First-principles data

wurtzite AlN (P63mc), Li on Al's site next to Si on Al's site, charge 0, C1 symmetry
functional: RPBE at r2SCAN's lattice
d_min(Si–N) at the defect: 1.718 Å
average distance between the defect Li atom and 3 neighboring N atoms: 1.977 Å

adsorbate-free Ta (110) facet, Si atom (bonded to N and 3 C) of intact adsorbed SiMe3(NMe2), adsorbed at a surface density of 0.81 × 10¹⁴ per cm²
functional: r2SCAN+rVV10
length of the Si–N bond: 1.83 Å
d_min(Si–C): 1.86 Å
largest bond length d(Si–C): 1.87 Å
height h above the top non-H atom of the adsorbate-free slab: 3.7 Å